Task: estimate the r2SCAN+rVV10 result for an unsupported 6-cation-layer slab model of the (11-20) surface of α-Al2O3 (corundum, R-3c) (indexed in a 4.8 × 4.8 × 13.0 Å basis, double-sided H2O adsorption, 5 per side per 36 Å² cell) (remark: not checked against measurements).
Answer: cation interlayer distance d_1,2, counted from the surface and averaged over the two sides of the slab 2.385 Å, cation interlayer distance d_2,3, counted from the surface and averaged over the two sides of the slab 2.370 Å and cation interlayer distance d_3,4, counted from the surface and averaged over the two sides of the slab 2.372 Å

Task: estimate the r2SCAN+rVV10 result for a free-standing (110) film of 8 cation layers cut from polar orthorhombic (Pca21) Hf0.5Zr0.5O2 (polar axis c, Hf and Zr in alternate planes, with 1 H2O taken up on each face per 37 Å² cell) (remark: not checked against measurements).
Answer: cation interlayer distance d_1,2, counted from the surface and averaged over the two sides of the slab 1.457 Å, cation interlayer distance d_2,3, counted from the surface and averaged over the two sides of the slab 2.127 Å, cation interlayer distance d_3,4, counted from the surface and averaged over the two sides of the slab 1.547 Å and cation interlayer distance d_4,5, counted from the surface and averaged over the two sides of the slab 2.080 Å

Task: estimate the r2SCAN+rVV10 result for an isolated slab with 8 metal-atom layers built from bulk P21/c HfO2 in the (-111) orientation (2 F in place of one O, substitution density 4 per 44 Å² on each surface) (remark: not checked against measurements).
Answer: cation interlayer distance d_1,2, counted from the surface and averaged over the two sides of the slab 3.307 Å, cation interlayer distance d_2,3, counted from the surface and averaged over the two sides of the slab 3.136 Å, cation interlayer distance d_3,4, counted from the surface and averaged over the two sides of the slab 3.138 Å and cation interlayer distance d_4,5, counted from the surface and averaged over the two sides of the slab 3.136 Å

Task: estimate the r2SCAN+rVV10 result for a free-standing (101) film of 10 cation layers cut from rutile (P42/mnm) TiO2 (bare) (remark: not checked against measurements).
Answer: cation interlayer distance d_1,2, counted from the surface and averaged over the two sides of the slab 2.352 Å, cation interlayer distance d_2,3, counted from the surface and averaged over the two sides of the slab 2.556 Å, cation interlayer distance d_3,4, counted from the surface and averaged over the two sides of the slab 2.440 Å, cation interlayer distance d_4,5, counted from the surface and averaged over the two sides of the slab 2.510 Å and cation interlayer distance d_5,6, counted from the surface and averaged over the two sides of the slab 2.456 Å

Q: What does r2SCAN+rVV10 give for an isolated slab with 5 metal-atom layers built from bulk P21/c ZrO2 in the (-111) orientation (unpassivated) (remark: not checked against measurements)?
A: The cation interlayer distance d_1,2, counted from the surface and averaged over the two sides of the slab is 3.176 Å and the cation interlayer distance d_2,3, counted from the surface and averaged over the two sides of the slab is 3.166 Å.

Q: What does r2SCAN+rVV10 give for a free-standing wurtzite (P6_3mc) AlN(0001) slab with 10 cation layers (2×2 cell, with 1 × (N³⁻ added on the positive face and N³⁻ taken off on the negative face) per 33 Å² cell) (remark: not checked against measurements)?
A: The out-of-plane distance between metal-ion layers 1 and 2, numbered from the positively poled face is 2.478 Å, the out-of-plane distance between metal-ion layers 2 and 3, numbered from the positively poled face is 2.483 Å, the out-of-plane distance between metal-ion layers 3 and 4, numbered from the positively poled face is 2.482 Å, the out-of-plane distance between metal-ion layers 4 and 5, numbered from the positively poled face is 2.482 Å, the out-of-plane distance between metal-ion layers 5 and 6, numbered from the positively poled face is 2.483 Å and the out-of-plane distance between metal-ion layers 6 and 7, numbered from the positively poled face is 2.482 Å.